- Nb2NiSe6 (space group C2/m): r2SCAN+rVV10 volume 21.8 Å³ per atom
- BGa2InP4 (space group R3m): DFT (r2SCAN) energy of formation -0.22 eV per atom
- CLa3P (space group Cmcm): DFT (r2SCAN) density 6.149 g/cm³, mean distance to the nearest neighbour 2.746 Å, lattice constant a 4.013 Å, lattice constant b 12.04 Å, lattice constant c 10.28 Å, mean distance from the La site to its 2 nearest neighbours 2.658 Å
- Nb3Ru (space group Pm-3n): DFT-PBEsol volume 16.6 Å³ per atom
- Au7Ni (space group I4/mmm): DFT-PBEsol density of states within about 0.2 eV of the Fermi level 0.423 states/eV per atom, shear modulus (Hill average) 29.65 GPa, Young's modulus (Hill average) 84.31 GPa, elastic constant C11 202.7 GPa, elastic constant C12 166.4 GPa, elastic constant C13 169.0 GPa
- Cr3Rh4 (space group I4/mmm), (001) biaxial strain, ε = -1.5%: DFT-PBEsol density of states within about 0.2 eV of the Fermi level 0.944 states/eV per atom, energy relative to the unstrained cell 8.162 meV/atom, mean in-plane stress, positive in tension -7.153 GPa
- C5CrSi3W (space group P3m1), using the WTiSi3C5 cell parameters: DFT (r2SCAN) net moment 0.19 μB per atom
- AuCo5 (space group Cmmm): DFT (r2SCAN) energy of formation 0.08 eV per atom